MgSiO3 (Pbca) by r²SCAN → phonon mean free path at 50% cumulative lattice thermal conductivity at 600 K (BTE, r2SCAN) 10.7 nm, four-phonon contribution to the total scattering rate of heat-carrying phonons at 600 K (BTE, r2SCAN) 14.0 %